DFT results

r2SCAN+rVV10 on rescaled PBEsol geometries predicts that atomic F_ads on the (111) face of cobalt (Co) (Fm3̄m) (step-bound F* with 2 Co of the edge row in its first shell, 1 F* per 7.3 Å of close-packed B step (triangular microfacet), unreconstructed vicinal (332), 11.3 Å terraces) has a F site moment, m(F) of 0.1 Bohr magnetons.